Calculated properties

When unstrained FePd3 (Cu3Au type, Pm-3m) is measured, the saturation moment per atom is 1.09 μB (0 K, ordered state). Calculations on L12 FePd3 (Pm-3m) (-0.8% uniaxial strain along [110]) with r2SCAN meta-GGA yield a net magnetic moment of 1.11 μB per atom.